First-principles data

[PBE0-D3(BJ)//ωB97X-D3(BJ)] the gas-phase dissociative ionization e⁻ + Nb(O)H → NbH⁺ + O + 2 e⁻ (remark: not checked against measurements): thermochemical threshold energy at 0 K = 14.50 eV
[ωB97M-V//ωB97X-D3(BJ)] gas-phase ion-pair formation e⁻ + Rh(OMe)3 → Rh(OMe)2⁻ (rearranged) + OCH3⁺ (rearranged) + e⁻ (remark: not checked against measurements; unsure, as CCSD(T) disagrees): thermochemical threshold energy at 0 K = 7.42 eV